DFT results

formula, symmetry, case, theory, remark, calculated energy band gap [eV], experiment
SnCu2MgS4, "P-42m, No. 111", -, DFT-PBEsol, doubtful: the gap is so narrow that the bands may be crossed or inverted, 0.07, SnCu2MgS4 (I-42m): band gap = 1.6 eV
Cu2Ni2Sr2SiGe, "P3m1, No. 156", 1 + 1 superlattice, DFT-HSE06, -, 0.00, -